Formula	Space group	System	Functional	Remark	Result
SiC	P63mc	Si knock-on, 4H, one of the inequivalent lattice sites of the polytype, 4 bonded C neighbours, 192-atom cell, T = 0 K, recoil direction ≈3° off [11-20], 37° off the direction to a bonded neighbour, passing 0.2 Å from the Si atom 3.1 Å ahead, one MD run with a 56.3 eV recoil	r²SCAN molecular dynamics	-	number of surviving C vacancies 1; number of surviving Si vacancies 0.00; final count of defect atoms (interstitials + shifted atoms + antisites) 2; number of replacement atoms (excluding antisites) 0.00; final PKA displacement 0.1 Å
baddeleyite (ZrO2)	-	Zr-site Sr, total magnetization (μB): 0 for q = 0, 1 for q = -1, metastable minimum for q = 0	HISS	one charge is never the lowest (negative U); such values missed their lab check	effective harmonic phonon energy of the q = 0 potential energy curve in the 0/-1 configuration coordinate diagram 58 meV; ΔE_rel at q = -1, initial geometry q = 0 4.45 eV; dimensionless Huang–Rhys coupling constant S for the defect relaxing in charge state -1 from its charge 0 geometry 120; effective harmonic phonon energy of the q = -1 potential energy curve in the 0/-1 configuration coordinate diagram 37 meV
heavily doped GaAs (F-43m) with 3.12% substitution of Ga by Al ([Al] = 6.9×10²⁰ cm⁻³)	-	periodic dopants in the neutral charge state, lattice vectors of the r2SCAN-relaxed undoped host, spin-orbit effects omitted	r²SCAN	not checked against measurements	rms electron–impurity matrix element times supercell volume at momentum transfer 0.96 Å⁻¹, 0.42 eV from the band edge 29 eV Å³
GaAs	-	As-site Si adjacent to an As vacancy, charge +1, spin 1/2, about Cs symmetry, nucleus: Si with 4 Ga at 2.35 to 2.42 Å, part of the defect, 6.15 Å from the atom with the most spin	HSE06	this charge is never the stable one	∫(ρ↑ − ρ↓) dV over the atom's Voronoi cell 0.002 electrons